{"formula": "PtSeS/MoTeS vdW heterojunction", "xc": "r²SCAN+rVV10 with HSE06 band edges", "remark": "this method failed a lab check: barrier for holes", "VBM of MoTeS relative to PtSeS [eV]": 0.506}
{"formula": "WTeS/In2Se3-oct vdW heterojunction", "xc": "r²SCAN+rVV10 with HSE06 band edges", "remark": "this method failed a lab check: barrier for holes", "VBM of In2Se3-oct relative to WTeS [eV]": -0.650}
{"formula": "WSeS on WS2", "xc": "r²SCAN+rVV10 with HSE06 band edges", "remark": "this method failed a lab check: barrier for holes", "VBM of WS2 relative to WSeS [eV]": 0.052}
{"formula": "SnS2/CdI2 vdW heterojunction", "xc": "r²SCAN+rVV10 with HSE06 band edges", "remark": "this method failed a lab check: barrier for holes", "VBM of CdI2 relative to SnS2 [eV]": 0.709}
{"formula": "PtTeS on HfSe2", "xc": "r²SCAN+rVV10 with HSE06 band edges", "remark": "this method failed a lab check: barrier for holes", "VBM of HfSe2 relative to PtTeS [eV]": 0.541}
{"formula": "SnS2/In2Se3-oct vdW heterojunction", "xc": "r²SCAN+rVV10 with HSE06 band edges", "remark": "this method failed a lab check: barrier for holes", "VBM of In2Se3-oct relative to SnS2 [eV]": 0.487}
{"formula": "TiNBr/SnSe2 vdW heterojunction", "xc": "r²SCAN+rVV10 with HSE06 band edges", "remark": "this method failed a lab check: barrier for holes", "VBM of SnSe2 relative to TiNBr [eV]": 0.428}
{"formula": "PtTeS on PtTeSe", "xc": "r²SCAN+rVV10 with HSE06 band edges", "remark": "this method failed a lab check: barrier for holes", "VBM of PtTeSe relative to PtTeS [eV]": 0.669}
{"formula": "Mo0.25W0.75Te2/HfSSe vdW heterojunction", "xc": "r²SCAN+rVV10 with HSE06 band edges", "remark": "unreliable, as it has next to no gap; this method failed a lab check: barrier for holes", "VBM of HfSSe relative to Mo0.25W0.75Te2 [eV]": -1.271}
{"formula": "HfNCl/ZrNI vdW heterojunction", "xc": "r²SCAN+rVV10 with HSE06 band edges", "remark": "this method failed a lab check: barrier for holes", "VBM of ZrNI relative to HfNCl [eV]": 2.118}
{"formula": "GaSe/Sb2Te2Se vdW heterojunction", "xc": "r²SCAN+rVV10 with HSE06 band edges", "remark": "this method failed a lab check: barrier for holes", "VBM of Sb2Te2Se relative to GaSe [eV]": 1.162}
{"formula": "ZrSe2 on ZrS2", "xc": "r²SCAN+rVV10 with HSE06 band edges", "remark": "this method failed a lab check: barrier for holes", "VBM of ZrS2 relative to ZrSe2 [eV]": -0.988}
{"formula": "HfS3 on WSi2N4", "xc": "r²SCAN+rVV10 with HSE06 band edges", "remark": "this method failed a lab check: barrier for holes", "VBM of WSi2N4 relative to HfS3 [eV]": 0.868}
{"formula": "Mo0.25W0.75S2 on MoSi2N4", "xc": "r²SCAN+rVV10 with HSE06 band edges", "remark": "this method failed a lab check: barrier for holes", "VBM of MoSi2N4 relative to Mo0.25W0.75S2 [eV]": -0.011}
{"formula": "Mo0.5W0.5Se2/MoSSe vdW heterojunction", "xc": "r²SCAN+rVV10 with HSE06 band edges", "remark": "this method failed a lab check: barrier for holes", "VBM of MoSSe relative to Mo0.5W0.5Se2 [eV]": -0.160}
{"formula": "MgAl2Se4/HgI2 vdW heterojunction", "xc": "r²SCAN+rVV10 with HSE06 band edges", "remark": "this method failed a lab check: barrier for holes", "VBM of HgI2 relative to MgAl2Se4 [eV]": -1.090}
{"formula": "ZrNI/Mo0.75W0.25S2 vdW heterojunction", "xc": "r²SCAN+rVV10 with HSE06 band edges", "remark": "this method failed a lab check: barrier for holes", "VBM of Mo0.75W0.25S2 relative to ZrNI [eV]": -0.743}
{"formula": "Mo0.75W0.25S2 on MoTeSe", "xc": "r²SCAN+rVV10 with HSE06 band edges", "remark": "this method failed a lab check: barrier for holes", "VBM of MoTeSe relative to Mo0.75W0.25S2 [eV]": 0.392}
{"formula": "SnS/PtS2 vdW heterojunction", "xc": "r²SCAN+rVV10 with HSE06 band edges", "remark": "this method failed a lab check: barrier for holes", "VBM of PtS2 relative to SnS [eV]": -1.418}
{"formula": "WS2 on MgPSe3", "xc": "r²SCAN+rVV10 with HSE06 band edges", "remark": "this method failed a lab check: barrier for holes", "VBM of MgPSe3 relative to WS2 [eV]": -0.753}
{"formula": "MoSi2N4 on PtTe2", "xc": "r²SCAN+rVV10 with HSE06 band edges", "remark": "this method failed a lab check: barrier for holes", "VBM of PtTe2 relative to MoSi2N4 [eV]": 1.503}
{"formula": "MoTeS on MoSe2", "xc": "r²SCAN+rVV10 with HSE06 band edges", "remark": "this method failed a lab check: barrier for holes", "VBM of MoSe2 relative to MoTeS [eV]": 0.568}
{"formula": "arsenene on In2Se3-oct", "xc": "r²SCAN+rVV10 with HSE06 band edges", "remark": "this method failed a lab check: barrier for holes", "VBM of In2Se3-oct relative to arsenene [eV]": -1.002}
{"formula": "GaS/WSeTe vdW heterojunction", "xc": "r²SCAN+rVV10 with HSE06 band edges", "remark": "this method failed a lab check: barrier for holes", "VBM of WSeTe relative to GaS [eV]": 2.155}
{"formula": "Mo0.75W0.25Se2 on MoSe2", "xc": "r²SCAN+rVV10 with HSE06 band edges", "remark": "this method failed a lab check: barrier for holes", "VBM of MoSe2 relative to Mo0.75W0.25Se2 [eV]": -0.102}
{"formula": "PtSSe/WSe2 vdW heterojunction", "xc": "r²SCAN+rVV10 with HSE06 band edges", "remark": "this method failed a lab check: barrier for holes", "VBM of WSe2 relative to PtSSe [eV]": 0.727}
{"formula": "MoSeTe/PtSe2 vdW heterojunction", "xc": "r²SCAN+rVV10 with HSE06 band edges", "remark": "this method failed a lab check: barrier for holes", "VBM of PtSe2 relative to MoSeTe [eV]": -0.700}
{"formula": "HfSe2/HfSSe vdW heterojunction", "xc": "r²SCAN+rVV10 with HSE06 band edges", "remark": "this method failed a lab check: barrier for holes", "VBM of HfSSe relative to HfSe2 [eV]": -0.326}
{"formula": "GaS/TiNBr vdW heterojunction", "xc": "r²SCAN+rVV10 with HSE06 band edges", "remark": "this method failed a lab check: barrier for holes", "VBM of TiNBr relative to GaS [eV]": -0.135}
{"formula": "HfSeS/ZrSeS vdW heterojunction", "xc": "r²SCAN+rVV10 with HSE06 band edges", "remark": "this method failed a lab check: barrier for holes", "VBM of ZrSeS relative to HfSeS [eV]": -0.103}
{"formula": "ZrNBr on WSi2N4", "xc": "r²SCAN+rVV10 with HSE06 band edges", "remark": "this method failed a lab check: barrier for holes", "VBM of WSi2N4 relative to ZrNBr [eV]": 1.340}
{"formula": "ZrS3/SnS vdW heterojunction", "xc": "r²SCAN+rVV10 with HSE06 band edges", "remark": "this method failed a lab check: barrier for holes", "VBM of SnS relative to ZrS3 [eV]": 1.404}